Crystal & Symmetry & Theory & Result \\
\hline
Ba$_{3}$MnN$_{3}$ & P6$_{3}$/m & r2SCAN & orbital-resolved DOS at E$_{F}$ for Ba 5d (eV⁻¹ per Ba atom) 0.18; orbital-resolved DOS at E$_{F}$ for Mn 3d (eV⁻¹ per Mn atom) 0.85; orbital-resolved DOS at E$_{F}$ for N 2p (eV⁻¹ per N atom) 0.25 \\
Sr2AmRuO6 & P21/c & r2SCAN & nearest-neighbour Ru–O distance 1.96 angstrom; nearest-neighbour Am–O distance 2.20 angstrom; nearest-neighbour Sr–O distance 2.52 angstrom \\
CoPd$_{3}$Au & Cm & r2SCAN & N(E$_{F}$) including spin-orbit coupling 0.59 per eV per atom \\
K$_{2}$PtTeSe & Imm2 & r2SCAN+rVV10 & electron effective mass m$_{e}$* along the a direction 0.28 m₀; c-axis electron effective mass 0.39 m₀; electron effective mass along the b axis 15 m₀ \\
NaPbCu$_{2}$Br$_{6}$ & C2/c & r2SCAN+U+rVV10 & nearest-neighbour Cu–Br distance 2.38 angstrom; nearest-neighbour Na–Br distance 2.90 angstrom; nearest-neighbour Pb–Br distance 2.94 angstrom \\
La$_{3}$Zn$_{2}$Si$_{2}$ & C2/m & r2SCAN & ρλ along the worst axis 26.5 ×10⁻¹⁶ Ω m² \\
Ni2Co3Te3O16 & Cm & HSE06 & computed E$_{g}$ (direct) 1.42 eV \\
AuBe5-type ZrNi$_{5}$ & - & r2SCAN + spin-orbit coupling & magnetic polarization J (spin only) 0.24 T \\
Sr$_{2}$Ir$_{4}$GeAs$_{3}$ & P$\bar{4}$m2 & r2SCAN & reflectance at a wavelength of 450 nm 42 %; reflectance at a wavelength of 550 nm 47 %; reflectance at a wavelength of 633 nm 52 %; reflectance at a wavelength of 650 nm 53 % \\
Co3CrO8 & Cc & r2SCAN+U & elastic constant C$_{44}$ 66.8 GPa; elastic constant C$_{55}$ 63.6 GPa; elastic constant C$_{66}$ 91.6 GPa; elastic constant C$_{15}$ 1.2 GPa; elastic constant C$_{25}$ 1.4 GPa; elastic constant C$_{35}$ 3.1 GPa \\
Co2Ir & Immm & r2SCAN & saturation magnetic polarisation J$_{s}$ 1.53 T; P(E$_{F}$) -56 % \\
Li$_{2}$NiBr$_{4}$ & Cmmm & r2SCAN+U & net magnetization 0.0 μB per atom \\